Calculated properties

Q: What does r²SCAN give for Zn2MgP2 in P-3m1?
A: The ΔHf is -0.49 eV/atom.

Q: What does r2SCAN+U give for Cr2Sr2BaO8 in C2?
A: The ΔHf is -2.67 eV/atom.

In the lab, Sb2Te3 (rhombohedral, R-3m) shows a formation enthalpy of -56.5 kJ/mol (298 K).
Task: estimate the r2SCAN+rVV10 result for Sb2Te3 in P-3m1.
Answer: ΔHf -0.13 eV/atom

Task: estimate the r²SCAN result for HfCa2O4 in Pbca.
Answer: ΔHf -3.49 eV/atom

Task: estimate the r2SCAN+rVV10 result for BaY2Se4 in Pnma.
Answer: ΔHf -2.32 eV/atom

Q: What does r²SCAN give for K2Ca(CO3)2 in R-3m?
A: The ΔHf is -2.17 eV/atom.

Task: estimate the r²SCAN result for Zn5Y in P6/mmm.
Answer: ΔHf -0.34 eV/atom

Q: What does r²SCAN give for PdNa2F4 in P21/c?
A: The ΔHf is -2.34 eV/atom.

Q: What does r²SCAN give for NbCrN in P4/nmm?
A: The ΔHf is -0.82 eV/atom.

Q: What does r2SCAN+rVV10 give for Cd2HgTe3 in Cc?
A: The ΔHf is -0.39 eV/atom.

Task: estimate the r²SCAN result for hexagonal diamond Si in P63/mmc.
Answer: ΔHf 0.01 eV/atom

Q: What does r²SCAN give for Cu2SiO3 in Imm2?
A: The ΔHf is -1.54 eV/atom.

Task: estimate the r²SCAN result for ZnRbBP2O8 in P-1.
Answer: ΔHf -2.41 eV/atom

Experiment gives GeSe (Pnma) a formation enthalpy of -50.3 kJ/mol (298.15 K, fluorine combustion calorimetry).
Task: estimate the r2SCAN+rVV10 result for hexagonal GeSe.
Answer: ΔHf -0.24 eV/atom

Task: estimate the r2SCAN+rVV10 result for BaSrAuN in Cmcm.
Answer: ΔHf -0.76 eV/atom

Q: What does r2SCAN+rVV10 give for PdSeO3 in C2/m?
A: The ΔHf is -0.70 eV/atom.

Task: estimate the r²SCAN result for CuBaO2 in Cmcm.
Answer: ΔHf -1.84 eV/atom

Q: What does r²SCAN give for Mo2ZnO7 in P21?
A: The ΔHf is -1.97 eV/atom.

Q: What does r2SCAN+U give for NiSO4·H2O in C2/c?
A: The ΔHf is -1.42 eV/atom.

Q: What does r²SCAN give for SnLi8O6 in R-3?
A: The ΔHf is -2.03 eV/atom.

Task: estimate the r²SCAN result for Nd2MgTiO6 in P21/c.
Answer: ΔHf -3.52 eV/atom

Task: estimate the r²SCAN result for BeAs2 in C2/c.
Answer: ΔHf -0.24 eV/atom

Q: What does r²SCAN give for Zn2TeS in Cm?
A: The ΔHf is -0.72 eV/atom.

Q: What does r²SCAN give for Cu3PO4 in P-43m?
A: The ΔHf is -1.18 eV/atom.